Within DFT-r2SCAN, LaRh2Zn4 [P42/mnm] is found to have a free-carrier plasma frequency of 4.8 eV, a Fermi-surface rms of the electron group velocity of 0.65 ×10⁶ m/s, a total density of states at E_F (spin up + spin down) of 0.34 per eV per atom, an EPC constant λ of 0.39, a transport EPC parameter of 0.39 and a phonon energy ħω where cumulative λ_tr(ω) reaches λ_tr/2 of 9.5 meV. Ho2OsGe2 [C2/m, #12] was studied in DFT-r2SCAN, where its free-carrier plasma frequency equals 1.9 eV, its Fermi-surface rms of the electron group velocity equals 0.22 ×10⁶ m/s, its total density of states at E_F (spin up + spin down) equals 0.54 per eV per atom, its EPC constant λ equals 0.52, its transport EPC parameter equals 0.51 and its phonon energy ħω where cumulative λ_tr(ω) reaches λ_tr/2 equals 12 meV. PtZn3 [I4/mmm] was studied in PBEsol + SOC, where its Drude plasma frequency in the a direction equals 6.9 eV and its plasma energy along the c axis equals 4.9 eV. Within DFT-r2SCAN, BaPdSi [P2_13, #198] is found to have a free-carrier plasma frequency of 2.2 eV, a Fermi-surface rms of the electron group velocity of 0.47 ×10⁶ m/s, a total density of states at E_F (spin up + spin down) of 0.22 per eV per atom, an EPC constant λ of 0.18, a transport EPC parameter of 0.17 and a phonon energy ħω where cumulative λ_tr(ω) reaches λ_tr/2 of 14 meV. PdSbTe [P213] was studied in PBEsol + SOC, where its free-carrier plasma frequency equals 3.8 eV, its Fermi-surface rms of the electron group velocity equals 0.54 ×10⁶ m/s, its total density of states at E_F (spin up + spin down) equals 0.43 per eV per atom, its EPC constant λ equals 0.37, its transport EPC parameter equals 0.37 and its phonon energy ħω where cumulative λ_tr(ω) reaches λ_tr/2 equals 10 meV. Ni2FeO4 [Fd-3m, #227] was studied in DFT-PBEsol, where its ħω_p (minority spin) equals 1.9 eV, its minority-spin density of states at the Fermi level equals 0.40 per eV per atom, its electron-phonon coupling strength in the minority spin channel equals 1.11 and its spin-resolved λ_tr for the minority channel equals 1.15. In experiments on Pt (Fm-3m), the plasma energy is 5.1 eV and the electron–phonon coupling constant is 0.6 (empirical, from tunnelling, Tc and specific heat). Within DFT-r2SCAN, fcc platinum is found to have a free-carrier plasma frequency of 8.9 eV, a Fermi-surface rms of the electron group velocity of 0.48 ×10⁶ m/s, a total density of states at E_F (spin up + spin down) of 2.02 per eV per atom, an EPC constant λ of 0.61, a transport EPC parameter of 0.67 and a phonon energy ħω where cumulative λ_tr(ω) reaches λ_tr/2 of 11 meV. tetradymite-type Hf2PTe2 [R-3m] was studied in PBEsol + SOC, where its Drude plasma frequency in the a direction equals 4.3 eV and its plasma energy along the c axis equals 2.3 eV. La2PtAuAl6 [P4mm, #99] was studied in DFT-r2SCAN, where its free-carrier plasma frequency equals 4.0 eV, its Fermi-surface rms of the electron group velocity equals 0.55 ×10⁶ m/s, its total density of states at E_F (spin up + spin down) equals 0.43 per eV per atom, its EPC constant λ equals 0.42, its transport EPC parameter equals 0.40 and its phonon energy ħω where cumulative λ_tr(ω) reaches λ_tr/2 equals 13 meV. Within DFT-r2SCAN, In2Te [P-3m1, #164] is found to have a Drude plasma frequency in the a direction of 4.2 eV and a plasma energy along the c axis of 4.9 eV. YAuSn [P6_3mc, #186] was studied in PBEsol + SOC, where its free-carrier plasma frequency equals 1.7 eV, its Fermi-surface rms of the electron group velocity equals 0.40 ×10⁶ m/s, its total density of states at E_F (spin up + spin down) equals 0.16 per eV per atom, its EPC constant λ equals 0.11, its transport EPC parameter equals 0.13 and its phonon energy ħω where cumulative λ_tr(ω) reaches λ_tr/2 equals 9.8 meV. Within DFT-r2SCAN, Pr3Cu4Sn4 [Immm, #71] is found to have a free-carrier plasma frequency of 3.0 eV, a Fermi-surface rms of the electron group velocity of 0.60 ×10⁶ m/s, an ω_log of 12 meV, a λ-weighted rms phonon frequency √⟨ω²⟩ of 14 meV, an electron-phonon coupling constant λ times mean square phonon energy of 34 meV² and a phonon energy ħω where cumulative λ(ω) reaches λ/2 of 12 meV. Within DFT-r2SCAN, Y8C3NS4 [R-3m, #166] is found to have a Drude plasma frequency in the a direction of 3.2 eV and a plasma energy along the c axis of 3.0 eV. Within DFT-PBEsol, MnCoAl2 [P4/mmm] is found to have a ħω_p (majority spin) of 3.1 eV, a majority-spin density of states at the Fermi level of 0.24 per eV per atom, an electron-phonon coupling strength in the majority-spin channel of 0.17, a majority-spin transport electron-phonon coupling constant of 0.15, a ħω_p (minority spin) of 2.8 eV and a minority-spin density of states at the Fermi level of 0.22 per eV per atom. Within DFT-r2SCAN, MgRh6P4 [P-6m2, #187] is found to have a Drude plasma frequency in the a direction of 2.6 eV and a plasma energy along the c axis of 2.5 eV. Zr6GaBi2 [P-62m, #189] was studied in PBEsol + SOC, where its free-carrier plasma frequency equals 2.0 eV, its Fermi-surface rms of the electron group velocity equals 0.32 ×10⁶ m/s, its ω_log equals 15 meV, its λ-weighted rms phonon frequency √⟨ω²⟩ equals 18 meV, its electron-phonon coupling constant λ times mean square phonon energy equals 52 meV² and its phonon energy ħω where cumulative λ(ω) reaches λ/2 equals 18 meV. MgNiGe [Pnma, #62] was studied in DFT-r2SCAN, where its free-carrier plasma frequency equals 4.6 eV, its Fermi-surface rms of the electron group velocity equals 0.56 ×10⁶ m/s, its ω_log equals 15 meV, its λ-weighted rms phonon frequency √⟨ω²⟩ equals 19 meV, its electron-phonon coupling constant λ times mean square phonon energy equals 120 meV² and its phonon energy ħω where cumulative λ(ω) reaches λ/2 equals 14 meV. Ti3C2O [C2/m, #12] was studied in DFT-r2SCAN, where its free-carrier plasma frequency equals 4.6 eV, its Fermi-surface rms of the electron group velocity equals 0.47 ×10⁶ m/s, its total density of states at E_F (spin up + spin down) equals 0.38 per eV per atom, its EPC constant λ equals 0.38, its transport EPC parameter equals 0.43 and its phonon energy ħω where cumulative λ_tr(ω) reaches λ_tr/2 equals 41 meV. L12 LaPb3 [Pm-3m] was studied in PBEsol + SOC, where its free-carrier plasma frequency equals 5.0 eV, its Fermi-surface rms of the electron group velocity equals 0.59 ×10⁶ m/s, its total density of states at E_F (spin up + spin down) equals 0.80 per eV per atom, its EPC constant λ equals 0.84, its transport EPC parameter equals 0.86 and its phonon energy ħω where cumulative λ_tr(ω) reaches λ_tr/2 equals 7.3 meV. SrPd2SnSi [P4/nmm, #129] was studied in DFT-r2SCAN, where its Drude plasma frequency in the a direction equals 5.5 eV and its plasma energy along the c axis equals 2.7 eV. CaBi [P6_3/mmc, #194] was studied in PBEsol + SOC, where its Drude plasma frequency in the a direction equals 1.5 eV and its plasma energy along the c axis equals 7.1 eV. rocksalt scandium monoantimonide was studied in PBEsol + SOC, where its free-carrier plasma frequency equals 3.0 eV, its Fermi-surface rms of the electron group velocity equals 0.67 ×10⁶ m/s, its ω_log equals 17 meV, its λ-weighted rms phonon frequency √⟨ω²⟩ equals 22 meV, its electron-phonon coupling constant λ times mean square phonon energy equals 56 meV² and its phonon energy ħω where cumulative λ(ω) reaches λ/2 equals 26 meV. Within DFT-r2SCAN, ScZn2 [P6_3/mmc, #194] is found to have a Drude plasma frequency in the a direction of 3.5 eV and a plasma energy along the c axis of 2.8 eV. Y3NiAl3Ge2 [P-62m] was studied in DFT-r2SCAN, where its free-carrier plasma frequency equals 3.2 eV, its Fermi-surface rms of the electron group velocity equals 0.42 ×10⁶ m/s, its total density of states at E_F (spin up + spin down) equals 0.42 per eV per atom, its EPC constant λ equals 0.40, its transport EPC parameter equals 0.40 and its phonon energy ħω where cumulative λ_tr(ω) reaches λ_tr/2 equals 21 meV.